beta-RhBi₂ by r2SCAN+rVV10 => ωp 1.93 eV, root-mean-square Fermi velocity 4.43 ×10⁵ m/s, ρ·λ 65.4 ×10⁻¹⁶ Ω m², lowest Drude plasma frequency 1.49 eV, Drude plasma energy (maximum over directions) 2.36 eV, product of resistivity and electron mean free path along the most favourable axis 51.2 ×10⁻¹⁶ Ω m²
Hf₃ZnAl₃ (space group #12) by DFT (r2SCAN) => ωp 4.48 eV, root-mean-square Fermi velocity 5.54 ×10⁵ m/s, ρ·λ 14.1 ×10⁻¹⁶ Ω m², lowest Drude plasma frequency 2.77 eV, Drude plasma energy (maximum over directions) 6.36 eV, product of resistivity and electron mean free path along the most favourable axis 7.43 ×10⁻¹⁶ Ω m²
TiNb₇ (space group #139) by DFT (r2SCAN) => ωp 6.34 eV, root-mean-square Fermi velocity 4.22 ×10⁵ m/s, ρ·λ 5.50 ×10⁻¹⁶ Ω m², lowest Drude plasma frequency 5.67 eV, Drude plasma energy (maximum over directions) 6.65 eV, product of resistivity and electron mean free path along the most favourable axis 4.98 ×10⁻¹⁶ Ω m²
CoPtZn₂ (space group #123) by DFT (r2SCAN) => ωp 5.07 eV, root-mean-square Fermi velocity 6.74 ×10⁵ m/s, ρ·λ 14.6 ×10⁻¹⁶ Ω m², lowest Drude plasma frequency 4.75 eV, Drude plasma energy (maximum over directions) 5.66 eV, product of resistivity and electron mean free path along the most favourable axis 11.3 ×10⁻¹⁶ Ω m²
Mg6PtAg2 (space group P-3m1) by DFT (r2SCAN) => ωp 6.91 eV, root-mean-square Fermi velocity 10.7 ×10⁵ m/s, ρ·λ 11.3 ×10⁻¹⁶ Ω m², lowest Drude plasma frequency 6.57 eV, Drude plasma energy (maximum over directions) 7.08 eV, product of resistivity and electron mean free path along the most favourable axis 11.0 ×10⁻¹⁶ Ω m²
Hf₃ZrN (space group #8) by DFT (r2SCAN) => ωp 1.44 eV, root-mean-square Fermi velocity 2.39 ×10⁵ m/s, ρ·λ 62.4 ×10⁻¹⁶ Ω m², lowest Drude plasma frequency 1.03 eV, Drude plasma energy (maximum over directions) 1.94 eV, product of resistivity and electron mean free path along the most favourable axis 37.9 ×10⁻¹⁶ Ω m²
SrY₄Ag₅ (space group #123) by DFT (r2SCAN) => ωp 4.13 eV, root-mean-square Fermi velocity 5.16 ×10⁵ m/s, ρ·λ 15.4 ×10⁻¹⁶ Ω m², lowest Drude plasma frequency 3.10 eV, Drude plasma energy (maximum over directions) 4.56 eV, product of resistivity and electron mean free path along the most favourable axis 12.9 ×10⁻¹⁶ Ω m²
Y2Al3Ge (space group Pmm2) by DFT (r2SCAN) => ωp 3.64 eV, root-mean-square Fermi velocity 5.54 ×10⁵ m/s, ρ·λ 22.0 ×10⁻¹⁶ Ω m², lowest Drude plasma frequency 3.01 eV, Drude plasma energy (maximum over directions) 3.99 eV, product of resistivity and electron mean free path along the most favourable axis 18.9 ×10⁻¹⁶ Ω m²
TiRuC (space group #189) by DFT (r2SCAN) => ωp 3.76 eV, root-mean-square Fermi velocity 3.17 ×10⁵ m/s, ρ·λ 11.7 ×10⁻¹⁶ Ω m², lowest Drude plasma frequency 2.27 eV, Drude plasma energy (maximum over directions) 5.67 eV, product of resistivity and electron mean free path along the most favourable axis 5.23 ×10⁻¹⁶ Ω m²
FeCoRh₄Ga₂ (space group #123) by DFT (r2SCAN) => ωp 4.19 eV, root-mean-square Fermi velocity 7.62 ×10⁵ m/s, ρ·λ 26.5 ×10⁻¹⁶ Ω m², lowest Drude plasma frequency 4.18 eV, Drude plasma energy (maximum over directions) 4.20 eV, product of resistivity and electron mean free path along the most favourable axis 26.4 ×10⁻¹⁶ Ω m²
Nb₆Pd₅Au (space group #71) by DFT (r2SCAN) => ωp 5.87 eV, root-mean-square Fermi velocity 6.00 ×10⁵ m/s, ρ·λ 9.11 ×10⁻¹⁶ Ω m², lowest Drude plasma frequency 5.82 eV, Drude plasma energy (maximum over directions) 5.97 eV, product of resistivity and electron mean free path along the most favourable axis 8.66 ×10⁻¹⁶ Ω m²
Sc2Pt9In (space group P4/mmm) by DFT (r2SCAN) => ωp 4.20 eV, root-mean-square Fermi velocity 3.78 ×10⁵ m/s, ρ·λ 11.7 ×10⁻¹⁶ Ω m², lowest Drude plasma frequency 3.86 eV, Drude plasma energy (maximum over directions) 4.36 eV, product of resistivity and electron mean free path along the most favourable axis 10.7 ×10⁻¹⁶ Ω m²
Mn4ZnInC2 (space group P-6m2) by DFT (r2SCAN) => ωp 2.52 eV, root-mean-square Fermi velocity 3.33 ×10⁵ m/s, ρ·λ 27.1 ×10⁻¹⁶ Ω m², lowest Drude plasma frequency 2.50 eV, Drude plasma energy (maximum over directions) 2.55 eV, product of resistivity and electron mean free path along the most favourable axis 26.0 ×10⁻¹⁶ Ω m²
VWCr₃ (space group #63) by DFT (r2SCAN) => ωp 4.03 eV, root-mean-square Fermi velocity 4.64 ×10⁵ m/s, ρ·λ 14.9 ×10⁻¹⁶ Ω m², lowest Drude plasma frequency 2.72 eV, Drude plasma energy (maximum over directions) 4.55 eV, product of resistivity and electron mean free path along the most favourable axis 11.9 ×10⁻¹⁶ Ω m²
ZrInBi (space group #129) by r2SCAN+rVV10 => ωp 4.11 eV, root-mean-square Fermi velocity 6.31 ×10⁵ m/s, ρ·λ 18.8 ×10⁻¹⁶ Ω m², lowest Drude plasma frequency 3.39 eV, Drude plasma energy (maximum over directions) 4.42 eV, product of resistivity and electron mean free path along the most favourable axis 16.2 ×10⁻¹⁶ Ω m²
ZrTi₃Nb (space group #12) by DFT (r2SCAN) => ωp 2.69 eV, root-mean-square Fermi velocity 1.98 ×10⁵ m/s, ρ·λ 14.6 ×10⁻¹⁶ Ω m², lowest Drude plasma frequency 1.67 eV, Drude plasma energy (maximum over directions) 3.12 eV, product of resistivity and electron mean free path along the most favourable axis 11.3 ×10⁻¹⁶ Ω m²
Ti₅NiPd₄ (space group #123) by DFT (r2SCAN) => ωp 4.05 eV, root-mean-square Fermi velocity 3.20 ×10⁵ m/s, ρ·λ 10.5 ×10⁻¹⁶ Ω m², lowest Drude plasma frequency 3.91 eV, Drude plasma energy (maximum over directions) 4.13 eV, product of resistivity and electron mean free path along the most favourable axis 9.58 ×10⁻¹⁶ Ω m²
ZrTa₂Ir₂Ga₂ (space group #166) by DFT (r2SCAN) => ωp 1.55 eV, root-mean-square Fermi velocity 3.04 ×10⁵ m/s, ρ·λ 68.2 ×10⁻¹⁶ Ω m², lowest Drude plasma frequency 1.05 eV, Drude plasma energy (maximum over directions) 1.75 eV, product of resistivity and electron mean free path along the most favourable axis 56.2 ×10⁻¹⁶ Ω m²
CsAg₂IrCl₈ (space group #2) by r2SCAN+rVV10 => ωp 1.11 eV, root-mean-square Fermi velocity 1.82 ×10⁵ m/s, ρ·λ 76.0 ×10⁻¹⁶ Ω m², lowest Drude plasma frequency 0.57 eV, Drude plasma energy (maximum over directions) 1.55 eV, product of resistivity and electron mean free path along the most favourable axis 39.5 ×10⁻¹⁶ Ω m²
Fe₂NiAl (space group #123) by DFT (r2SCAN) => ωp 4.56 eV, root-mean-square Fermi velocity 3.61 ×10⁵ m/s, ρ·λ 10.0 ×10⁻¹⁶ Ω m², lowest Drude plasma frequency 4.15 eV, Drude plasma energy (maximum over directions) 4.75 eV, product of resistivity and electron mean free path along the most favourable axis 9.16 ×10⁻¹⁶ Ω m²
Mo₃MnB₄ (space group #25) by DFT (r2SCAN) => ωp 4.53 eV, root-mean-square Fermi velocity 5.03 ×10⁵ m/s, ρ·λ 12.9 ×10⁻¹⁶ Ω m², lowest Drude plasma frequency 3.93 eV, Drude plasma energy (maximum over directions) 5.29 eV, product of resistivity and electron mean free path along the most favourable axis 8.96 ×10⁻¹⁶ Ω m²
Sc₃AlC₄ (space group #71) by DFT (r2SCAN) => ωp 3.24 eV, root-mean-square Fermi velocity 4.67 ×10⁵ m/s, ρ·λ 23.0 ×10⁻¹⁶ Ω m², lowest Drude plasma frequency 3.01 eV, Drude plasma energy (maximum over directions) 3.60 eV, product of resistivity and electron mean free path along the most favourable axis 19.4 ×10⁻¹⁶ Ω m²
V₃Fe₅ (space group #65) by DFT (r2SCAN) => ωp 4.46 eV, root-mean-square Fermi velocity 4.00 ×10⁵ m/s, ρ·λ 10.7 ×10⁻¹⁶ Ω m², lowest Drude plasma frequency 4.08 eV, Drude plasma energy (maximum over directions) 4.66 eV, product of resistivity and electron mean free path along the most favourable axis 9.44 ×10⁻¹⁶ Ω m²
Sr₂Ir₄GeSb₃ (space group #115) by DFT (r2SCAN) => ωp 3.54 eV, root-mean-square Fermi velocity 5.11 ×10⁵ m/s, ρ·λ 21.1 ×10⁻¹⁶ Ω m², lowest Drude plasma frequency 1.48 eV, Drude plasma energy (maximum over directions) 4.21 eV, product of resistivity and electron mean free path along the most favourable axis 14.9 ×10⁻¹⁶ Ω m²
Ca2Rh2Ge (space group C2/c) by DFT (r2SCAN) => ωp 2.50 eV, root-mean-square Fermi velocity 3.47 ×10⁵ m/s, ρ·λ 29.2 ×10⁻¹⁶ Ω m², lowest Drude plasma frequency 1.95 eV, Drude plasma energy (maximum over directions) 3.30 eV, product of resistivity and electron mean free path along the most favourable axis 17.6 ×10⁻¹⁶ Ω m²
Mg₂AlB₆ (space group #55) by DFT (r2SCAN) => ωp 4.95 eV, root-mean-square Fermi velocity 8.25 ×10⁵ m/s, ρ·λ 18.3 ×10⁻¹⁶ Ω m², lowest Drude plasma frequency 2.52 eV, Drude plasma energy (maximum over directions) 7.78 eV, product of resistivity and electron mean free path along the most favourable axis 7.93 ×10⁻¹⁶ Ω m²
TiTaMoGa (space group #99) by DFT (r2SCAN) => ωp 3.05 eV, root-mean-square Fermi velocity 4.02 ×10⁵ m/s, ρ·λ 22.5 ×10⁻¹⁶ Ω m², lowest Drude plasma frequency 2.96 eV, Drude plasma energy (maximum over directions) 3.23 eV, product of resistivity and electron mean free path along the most favourable axis 19.8 ×10⁻¹⁶ Ω m²
Ce₂Mg₁₇Ru₄ (space group #121) by DFT (r2SCAN) => ωp 2.36 eV, root-mean-square Fermi velocity 3.13 ×10⁵ m/s, ρ·λ 31.0 ×10⁻¹⁶ Ω m², lowest Drude plasma frequency 2.07 eV, Drude plasma energy (maximum over directions) 2.49 eV, product of resistivity and electron mean free path along the most favourable axis 28.8 ×10⁻¹⁶ Ω m²
TaMoSe₄ (space group #187) by r2SCAN+rVV10 => ωp 1.67 eV, root-mean-square Fermi velocity 3.09 ×10⁵ m/s, ρ·λ 56.1 ×10⁻¹⁶ Ω m², lowest Drude plasma frequency 0.48 eV, Drude plasma energy (maximum over directions) 2.02 eV, product of resistivity and electron mean free path along the most favourable axis 38.7 ×10⁻¹⁶ Ω m²
La₄BiTe₂Se (space group #10) by r2SCAN+rVV10 => ωp 3.14 eV, root-mean-square Fermi velocity 4.95 ×10⁵ m/s, ρ·λ 26.0 ×10⁻¹⁶ Ω m², lowest Drude plasma frequency 2.80 eV, Drude plasma energy (maximum over directions) 3.36 eV, product of resistivity and electron mean free path along the most favourable axis 22.9 ×10⁻¹⁶ Ω m²
Sc₄Zr₅ (space group #139) by DFT (r2SCAN) => ωp 2.93 eV, root-mean-square Fermi velocity 2.35 ×10⁵ m/s, ρ·λ 15.0 ×10⁻¹⁶ Ω m², lowest Drude plasma frequency 2.66 eV, Drude plasma energy (maximum over directions) 3.05 eV, product of resistivity and electron mean free path along the most favourable axis 14.5 ×10⁻¹⁶ Ω m²
CePu2PN5 (space group I4/mcm) by DFT (r2SCAN) => ωp 0.37 eV, root-mean-square Fermi velocity 0.42 ×10⁵ m/s, ρ·λ 177 ×10⁻¹⁶ Ω m², lowest Drude plasma frequency 0.32 eV, Drude plasma energy (maximum over directions) 0.39 eV, product of resistivity and electron mean free path along the most favourable axis 168 ×10⁻¹⁶ Ω m²